Computed values

HSE06 gives MoZr3Si4O16 in Pmm2 a calculated band gap of 2.40 eV.